formula & space group & system & functional & remark & result \\
\hline
LiTlCl₃ & Fm3̄m & - & PBEsol & - & directionally averaged hole effective mass (harmonic mean) 0.509 m_0 \\
Ca₂CdSnF₈ & P4mm & - & PBE+D3(BJ) & - & calculated lowest direct bandgap 3.221 eV \\
Fe₂CoPdNi₄ & C2/m & +0.75% uniaxial strain along [010] & EAM (force field) & - & atomic volume 12 Å³/atom \\
MnVO3 & R3c & - & LAK & - & N(E) within ~0.2 eV of EF 0.602 states/eV per atom; spin polarisation of the electronic states near the Fermi level 100 %; maximum local spin moment 4.179 Bohr magnetons \\
Hf₂ZrTiN₄ & P2/m & - & PBEsol & - & atomic volume 11 Å³/atom \\
ZrSi₂O₆ & C2 & - & PBE0@PBE & - & calculated lowest direct bandgap 7.990 eV \\
L10 CoPt & P4/mmm & - & PBEsol & doubtful: it includes the strain energy of another functional's geometry & total energy with respect to the CuPt structure type -57.29 meV atom⁻¹ \\
CaCuOS & Pmmm & - & PBEsol & doubtful & N(E) within ~0.2 eV of EF 0.238 states/eV per atom \\